Within LAK on r2SCAN geometries, an O atom (bonded to 2 In and 2 Ga; 2.33 Å from the defect) at interstitial H (charge +1; as a hydroxyl; nearest metals Ga at 2.5 Å, Ga at 2.5 Å, Ga at 2.8 Å, Ga at 2.8 Å and In at 3.0 Å) in amorphous oxide with a metal composition of In:Ga:Zn = 1:4:1 (remark: such values missed their lab check; a learned potential made the glass) is found to have a C_Q (e²qQ/h) of ¹⁷O of 2.36 MHz.
Within LAK on r2SCAN geometries, an O atom (bonded to 1 Ga and 3 Zn; 1.85 Å from the defect) at interstitial H (charge +1; as a hydroxyl; nearest metals Ga at 2.4 Å, Zn at 2.5 Å, Zn at 2.5 Å, Zn at 2.7 Å and Zn at 2.7 Å) in a-GaZnO (Ga:Zn = 1:2) (remark: such values missed their lab check; a learned potential made the glass; includes a lasting rearrangement of the glass; the sign means little, as η is near 1) is found to have a C_Q (e²qQ/h) of ¹⁷O of -2.91 MHz.
An O atom (bonded to 1 In, 1 Ga and 2 Zn at 1.85 to 2.30 Å) in amorphous oxide with a metal composition of In:Ga:Zn = 2:3:1 (defect-free, quenched sample 5) was studied in LAK on r2SCAN geometries (remark: such values missed their lab check; a learned potential made the glass), where its C_Q (e²qQ/h) of ¹⁷O equals 3.02 MHz.
An O atom (of a hydroxyl; neighbours Ga at 1.90 Å (which has 5 O), Zn at 2.02 Å (4 O); H at 0.973 Å; 0.97 Å from the defect) at interstitial H (charge +1; as a hydroxyl; nearest metals Ga at 2.4 Å, Ga at 2.4 Å, Zn at 2.5 Å, Zn at 2.6 Å and Zn at 2.9 Å) in a-GaZnO (Ga:Zn = 1:1) was studied in LAK on r2SCAN geometries (remark: such values missed their lab check; a learned potential made the glass), where its C_Q (e²qQ/h) of ¹⁷O equals -5.88 MHz and its asymmetry parameter of the nuclear quadrupole interaction equals 0.75.
Within LAK on r2SCAN geometries, an O atom (bonded to 1 In and 2 Ga; 2.74 Å from the defect) at interstitial H (charge +1; as a hydroxyl; nearest metals Ga at 2.2 Å, Ga at 2.5 Å, In at 2.6 Å, Ga at 2.8 Å and Ga at 3.0 Å) in a-InGaO (In:Ga = 1:5) (remark: such values missed their lab check; a learned potential made the glass) is found to have a C_Q (e²qQ/h) of ¹⁷O of 5.16 MHz.
Within r2SCAN, an O atom (bonded to 2 In and 1 Ga; to 3 In and 1 Ga without the defect; 3.56 Å from the defect) at an O vacancy holding two H (charge +2; as one H on metal and a hydroxyl; the missing O was bonded to 4 In; nearest metals In at 2.2 Å, In at 2.2 Å, In at 2.2 Å, In at 2.7 Å and In at 3.8 Å) in a-InGaO (In:Ga = 3:1) (remark: such values missed their lab check; a learned potential made the glass) is found to have a C_Q (e²qQ/h) of ¹⁷O of 2.97 MHz and an asymmetry parameter of the nuclear quadrupole interaction of 0.83.
An O atom (bonded to 1 In, 1 Ga and 2 Zn at 1.90 to 2.20 Å) in amorphous oxide with a metal composition of In:Ga:Zn = 2:1:3 (defect-free, quenched sample 6) was studied in r2SCAN with semicore states (remark: such values missed their lab check; a learned potential made the glass), where its C_Q (e²qQ/h) of ¹⁷O equals 2.39 MHz.
Within HSE06 on r2SCAN geometries, an O atom (bonded to 2 Ga and 1 Zn; 3.94 Å from the defect) at an O vacancy (charge +2; the missing O was bonded to 3 Ga; nearest metals Ga at 2.0 Å, Ga at 2.5 Å, Ga at 3.1 Å, Ga at 3.5 Å and Ga at 3.5 Å) in a-GaZnO (Ga:Zn = 2:1) (remark: such values missed their lab check; a learned potential made the glass) is found to have a C_Q (e²qQ/h) of ¹⁷O of 5.34 MHz.
Within HSE06 on r2SCAN geometries, an O atom (bonded to 1 In, 1 Ga and 1 Zn; 3.92 Å from the defect) at an O vacancy holding one H (charge -1; as H on metal; the missing O was bonded to 2 In and 2 Zn; nearest metals Zn at 1.7 Å, Zn at 1.9 Å, In at 2.4 Å, Zn at 2.5 Å and Ga at 3.2 Å) in amorphous In-Ga-Zn oxide (In:Ga:Zn = 3:1:1) (remark: such values missed their lab check; a learned potential made the glass; it may ionize in a larger cell; metals trap two of the electrons, and in HSE06 such forms are almost never as stable as charge +1; includes a lasting rearrangement of the glass) is found to have a C_Q (e²qQ/h) of ¹⁷O of -3.96 MHz.
An O atom (bonded to 4 In; 2.84 Å from the defect) at an O vacancy (charge +2; the missing O was bonded to 3 In and 1 Ga; nearest metals Ga at 2.0 Å, In at 2.3 Å, In at 2.4 Å, In at 2.9 Å and In at 3.5 Å) in amorphous oxide with a metal composition of In:Ga:Zn = 10:1:1 was studied in LAK on r2SCAN geometries (remark: such values missed their lab check; a learned potential made the glass; includes a lasting rearrangement of the glass), where its C_Q (e²qQ/h) of ¹⁷O equals 1.67 MHz.
An O atom (bonded to 2 Ga and 1 Zn; 3.13 Å from the defect) at an O vacancy (charge +2; the missing O was bonded to 3 Ga and 1 Zn; nearest metals Zn at 2.3 Å, Ga at 2.4 Å, Ga at 2.5 Å, Ga at 2.6 Å and Ga at 3.2 Å) in a-GaZnO (Ga:Zn = 5:1) was studied in LAK on r2SCAN geometries (remark: such values missed their lab check; a learned potential made the glass; includes a lasting rearrangement of the glass), where its C_Q (e²qQ/h) of ¹⁷O equals 5.28 MHz.
An O atom (bonded to 3 In; 2.98 Å from the defect) at an O vacancy holding one H (charge +1; as H on metal; the missing O was bonded to 2 In and 2 Zn; nearest metals Zn at 1.9 Å, In at 2.3 Å, Zn at 2.6 Å, In at 2.7 Å and Zn at 3.1 Å) in a-InZnO (In:Zn = 1:2) was studied in r2SCAN (remark: such values missed their lab check; a learned potential made the glass), where its C_Q (e²qQ/h) of ¹⁷O equals 4.58 MHz and its asymmetry parameter of the nuclear quadrupole interaction equals 0.36.